First-principles data

gas-phase formation of RhH3 and HCl from RhH2Cl and H2 by protonolysis by collision-limit rate theory on ωB97M-V//ωB97X-D3(BJ) (remark: this method missed its lab check on rates; no saddle was found, and the real rate may be far lower) => log₁₀ of an upper limit to the reaction efficiency per collision at 100 °C in the high-pressure limit -3.5, log₁₀ of an upper limit to the reaction efficiency per collision at 200 °C in the high-pressure limit -2.8, log₁₀ of an upper limit to the reaction efficiency per collision at 300 °C in the high-pressure limit -2.4, log₁₀ of an upper limit to the reaction efficiency per collision at 400 °C in the high-pressure limit -2.1
gas-phase formation of NiF2 and HCl from NiClF and HF by protonolysis by collision-limit rate theory on ωB97M-V//ωB97X-D3(BJ) (remark: this method missed its lab check on rates; no saddle was found, and the real rate may be far lower) => log₁₀ of an upper limit to the reaction efficiency per collision at 100 °C in the high-pressure limit -6.8, log₁₀ of an upper limit to the reaction efficiency per collision at 200 °C in the high-pressure limit -5.4, log₁₀ of an upper limit to the reaction efficiency per collision at 300 °C in the high-pressure limit -4.5, log₁₀ of an upper limit to the reaction efficiency per collision at 400 °C in the high-pressure limit -3.9
gas-phase formation of Mo(NH2)4Cl and HCl from Mo(NH2)3Cl2 and NH3 by protonolysis by collision-limit rate theory on ωB97M-V//ωB97X-D3(BJ) (remark: this method missed its lab check on rates; no saddle was found, and the real rate may be far lower; a second search found a slower path, over a saddle) => log₁₀ of an upper limit to the reaction efficiency per collision at 100 °C in the high-pressure limit -9.7, log₁₀ of an upper limit to the reaction efficiency per collision at 200 °C in the high-pressure limit -7.5, log₁₀ of an upper limit to the reaction efficiency per collision at 300 °C in the high-pressure limit -6.0, log₁₀ of an upper limit to the reaction efficiency per collision at 400 °C in the high-pressure limit -5.0
the gas-phase ligand exchange CuI + SiH2Cl2 → CuH + SiHCl2I by collision-limit rate theory on ωB97M-V//ωB97X-D3(BJ) (remark: not checked against measurements; no saddle was found, and the real rate may be far lower; a second search found a slower path, over a saddle) => log₁₀ of an upper limit to the reaction efficiency per collision at 100 °C in the high-pressure limit -12.5, log₁₀ of an upper limit to the reaction efficiency per collision at 200 °C in the high-pressure limit -9.8, log₁₀ of an upper limit to the reaction efficiency per collision at 300 °C in the high-pressure limit -8.1, log₁₀ of an upper limit to the reaction efficiency per collision at 400 °C in the high-pressure limit -6.9